Simulation summary

BiEr₂Na₃Te₆ [C2/m] by r²SCAN+rVV10 (remark: 4f levels left out) -> hull distance 5 meV per atom, theoretical density 6.12 g/cm³, spin-orbit-corrected formation energy per atom -1.214 eV per atom
CsTl2MnBr6 [P21/c] by r²SCAN+U+rVV10 -> hull distance 104 meV per atom, theoretical density 5.19 g/cm³, spin-orbit-corrected formation energy per atom -1.096 eV per atom
CaCuGe₂Zn [I4̄m2] by r2SCAN -> atomic volume 18 Å³/atom
CeIrSi₃ [I4mm], 193Ir Mössbauer parameters by r2SCAN -> iridium isomer shift referenced to metallic iridium 0.70 mm/s
EuNNi₂Si₂ [I4/mmm] by r2SCAN -> L* (CIELAB colour) 66, a* 4, CIE 1976 b* coordinate 6, C* (CIELAB color) 7
Cs₂FeS₄Ti [Fddd] by r²SCAN+rVV10 shifted to the HSE06 gap -> calculated E_onset − E_g 0.18 eV, direct absorption onset at α = 10 μm⁻¹ 2.28 eV, direct optical absorption coefficient α at λ = 589 nm 0.00 per μm, ideal PCE at 0.5 μm absorber thickness (direct transitions only) 9.0 %
CaIr₂Zn₄ [I4/mmm] by r2SCAN -> plasma energy ħω_p 4.55 eV, √⟨v_F²⟩ 4.99 ×10⁵ m/s, figure of merit ρ_0λ 12.9 ×10⁻¹⁶ Ω m², lowest Drude plasma frequency 4.07 eV, largest principal plasma frequency 4.77 eV, product of resistivity and electron mean free path along the most favourable axis 12.4 ×10⁻¹⁶ Ω m²
K₂PaSe₆Y₂ [C2/m] by HSE06 -> calculated direct gap E_g^dir 2.11 eV